Formula; System; Functional; Result
gas-phase reaction Co(thd)3 → Co(thd)2 + thd; thd: 2,2,6,6-tetramethyl-3,5-heptanedionato; PBE0-D3(BJ); "d(Co-O) to the leaving ligand in the reactant 1.866 Å; Wiberg-Mayer bond order to the leaving group (total) 0.80; Bader charge of the leaving ligand in the reactant -0.52 e; electronic dissociation energy with fragments kept at their geometries in the reactant 348 kJ mol⁻¹"
gas-phase reaction Co(dmap)2 → Co(dmap) + dmap; dmap: 1-dimethylamino-2-propoxo; PBE0-D3(BJ); "d(Co-O) to the leaving ligand in the reactant 1.820 Å; d(Co-N) to the leaving ligand in the reactant 1.969 Å; Wiberg-Mayer bond order to the leaving group (total) 0.87; Bader charge of the leaving ligand in the reactant -0.53 e; electronic dissociation energy with fragments kept at their geometries in the reactant 517 kJ mol⁻¹"
gas-phase reaction Co(CO)2(NO)(thf) → Co(CO)2(NO) + THF; thf: tetrahydrofuran; PBE0-D3(BJ); "d(Co-O) to the leaving ligand in the reactant 2.108 Å; Wiberg-Mayer bond order to the leaving group (total) 0.14; relaxed bond force constant k_relaxed for the bond that dissociates 76 N/m; Bader charge of the leaving ligand in the reactant 0.06 e; electronic dissociation energy with fragments kept at their geometries in the reactant 82 kJ mol⁻¹"